DFT results

When Sr2AlNbO6 in P4/mmm, no. 123 is calculated with DFT-LDA, the directionally averaged hole effective mass (harmonic mean) is 1.228 m0.

When AlCl3 in R-3, no. 148 is calculated with HSE06 hybrid DFT, the computed Eg (direct) is 6.879 eV.

We ran optB86b-vdW on NiAgPd2In2 in P3m1, no. 156 (+1% biaxial strain in the (11-20) plane) and found that its DOS within ~0.2 eV of EF is 0.451 states/eV per atom.

When Ti4FeRh in P4/mmm is calculated with r2SCAN meta-GGA, the average volume per atom is 14.7 Å³ per atom.